First-principles data

Calculations on In2Te2S (R3m) with PBE+D3(BJ) (remark: doubtful: the result may have an error that comes from the set-up or the analysis) yield a mean distance from the In site to its first shell of neighbours of 2.853 Å. Calculations on monoclinic AlIn5N4P2 (Cm) with DFT (PBE) (remark: doubtful: the result may have an error that comes from the set-up or the analysis) yield a mean distance from the In site to its first shell of neighbours of 2.282 Å. Calculations on monoclinic AsIn3NP (Cm) with DFT (PBEsol) (remark: doubtful: the result may have an error that comes from the set-up or the analysis) yield a mean distance from the In site to its first shell of neighbours of 2.391 Å. Calculations on rhombohedral In4Te3 (R-3m) with DFT (PBEsol) (remark: doubtful: the result may have an error that comes from the set-up or the analysis) yield a mean distance from the In site to its first shell of neighbours of 3.084 Å. Calculations on monoclinic BiIn3SeTe5 (Cm) with PBE+D3(BJ) yield a mean distance from the In site to its first shell of neighbours of 3.011 Å. With DFT (PBEsol), we obtain for monoclinic AlFeIn2O6 (C2/m) a mean distance from the In site to its first shell of neighbours of 2.273 Å. Calculations on rhombohedral AlInO3 (R-3) (constrained to the GaAlO3 lattice) with DFT (PBE) (remark: doubtful: the result may have an error that comes from the set-up or the analysis) yield a mean distance from the In site to its first shell of neighbours of 2.126 Å. With r²SCAN+D3(BJ), we obtain for In4S3Te3 (C2/m) (at 3 GPa) (remark: doubtful: the result may have an error that comes from the set-up or the analysis) a mean distance from the In site to its first shell of neighbours of 2.753 Å.